Calculated properties

Au2BaCa2 (I4/mmm, no. 139), Ga_Au, 1-in-10 replacement / SevenNet-0 (machine-learned potential) / substitution energy 0.68 eV
AlRhRuTi (F-43m, no. 216), Ga_Al, 1-in-8 replacement / DFT-r2SCAN / substitution energy 0.61 eV
ordered Zn0.25Cd0.75Se (P-43m, no. 215), Hg_Zn, 1-in-4 replacement / DFT-r2SCAN / substitution energy 1.17 eV
GeS3Sc6Se2 (C2/m, no. 12), Zr_Sc (site 2 of 2), 1-in-18 replacement / DFT-HSE06 (remark: doubtful: it includes the strain energy of another functional's geometry) / substitution energy 0.83 eV
Mo3Ru (Pm-3n, no. 223), Ag_Ru, 1-in-8 replacement / DFT-HSE06 (remark: doubtful: it includes the strain energy of another functional's geometry) / substitution energy 1.98 eV
Ni3Si (Pm-3m, no. 221), Mn_Si, 1-in-8 replacement / MACE-MPA-0 (machine-learned potential) / substitution energy 1.33 eV
AsGa2N (Pm, no. 6), O_N (site 3 of 3), 1-in-6 replacement / DFT-PBEsol / substitution energy -2.58 eV
AsN2SbTi4 (P-6m2, no. 187), Se_N, 1-in-8 replacement / DFT-r2SCAN / substitution energy 2.89 eV
GaNiPd (P4/nmm, no. 129), Al_Ga, 1-in-8 replacement / DFT-r2SCAN / substitution energy -0.41 eV
ε-NTi2 (P42/mnm, no. 136), In_Ti, 1-in-16 replacement / DFT-r2SCAN / substitution energy 3.79 eV
benitoite-type BaO9Si4, Ge_Si (6-fold site), 1-in-8 replacement / DFT-HSE06 (remark: doubtful: it includes the strain energy of another functional's geometry) / substitution energy 3.13 eV
Pd2B (Pnnm), Ag substituting for Pd, 1 in 16 / DFT-HSE06 (remark: doubtful: it includes the strain energy of another functional's geometry) / substitution energy 1.51 eV
BaMgNa2O8P2 (P-3, no. 147), S_O (5-fold site), 1-in-24 replacement / DFT-HSE06 (remark: doubtful: it includes the strain energy of another functional's geometry) / substitution energy 3.43 eV
ordered Ta1.75Nb0.25N (P3m1, no. 156), B_N (site 4 of 4), 1-in-16 replacement / DFT-PBEsol / substitution energy 0.92 eV
In3S6Sc (P21/m, no. 11), Sn_Sc, 1-in-4 replacement / DFT-r2SCAN / substitution energy 4.65 eV
CuSc2Se (P21/m, no. 11), S_Se, 1-in-8 replacement / SevenNet-0 (machine-learned potential) / substitution energy -0.43 eV
AgCu2PS4 (Pmn21, no. 31), Se_S (site 1 of 3), 1-in-16 replacement / DFT-HSE06 (remark: doubtful: it includes the strain energy of another functional's geometry) / substitution energy 0.29 eV
Al4CuNi2Pt (P4mm, no. 99), Cd_Al (next to 6 Al and 8 Ni), 1-in-16 replacement / PET-MAD-S 1.6 (machine-learned potential) / substitution energy 1.47 eV
NbTe4 (C2/c, no. 15), Lu_Nb, 1-in-6 replacement / WC (remark: doubtful: it includes the strain energy of another functional's geometry) / substitution energy -1.63 eV
CuMgPtSc (F-43m, no. 216), Ga_Pt, 1-in-8 replacement / DFT-r2SCAN (remark: doubtful) / substitution energy 1.16 eV
FeGa3 (P42/mnm, no. 136), Sc_Ga (2-fold site), 1-in-24 replacement / r²SCAN+rVV10 / substitution energy -0.18 eV
rock-salt SeSn, Nb_Sn, 1-in-16 replacement / DFT-r2SCAN / substitution energy 0.66 eV
Mg3Pd4Ta (P4/mmm, no. 123), Hf_Ta, 1-in-4 replacement / DFT-PBEsol / substitution energy -0.68 eV
CFeLa2Zn (P4/mmm, no. 123), Cd_Zn, 1-in-6 replacement / DFT-HSE06 (remark: doubtful: the cells may be in different spin or electronic states, so their differences needn't come from the stated change) / substitution energy -7.33 eV